First-principles data

1. calcium gallium tin nitride CaGa₂SnN₄ (I4̄2m): G₀W₀@HSE06 min. E_g^dir (G0W0, HSE06 start) 2.63 eV, difference between the lowest direct and fundamental band gaps (E_dir − E_g) from G₀W₀ on top of HSE06 0.00 eV